First-principles data

freestanding ZrO2 thin film with (111) surfaces and 3 cation layers derived from the cubic P-43m structure, both faces clean, not allowed to lower its symmetry by one-shot HSE06 on r²SCAN+rVV10 orbitals and geometries (remark: not checked against measurements; keeps its phase only while its symmetry is held; the k-mesh can miss a band edge) => electron affinity (EA) from the bulk conduction band minimum, higher-vacuum-level face 2.51 eV, electron affinity measured from the bulk EC to the lower of the two surface vacuum levels 2.46 eV